Simulation summary

Formula  Space group  Case  Theory  Remark  Result
thortveitite (Sc<sub>2</sub>Si<sub>2</sub>O<sub>7</sub>)  C2/m  +1.2% (001) biaxial strain  SevenNet-l3i5 (machine-learned potential)  -  energy relative to the unstrained cell 2.371 meV/atom; mean in-plane stress, positive in tension 2.650 GPa
BaCdBO<sub>3</sub>F  P-6  -  MS1  -  calculated smallest direct gap 4.008 eV
BaAg<sub>2</sub>SnS<sub>2</sub>Se<sub>2</sub>  C2  +1% (001) biaxial strain  PET-OMat-S+D3(BJ) (machine-learned potential)  without LO-TO splitting  highest zone-center phonon 328 cm⁻¹
V<sub>8</sub>NiPd<sub>2</sub>Pt  C2/m  -  optB88-vdW  doubtful: it includes the strain energy of another functional's geometry  energy of mixing from V4NiPd and V4PdPt in the Cmmm structure 4.948 meV/atom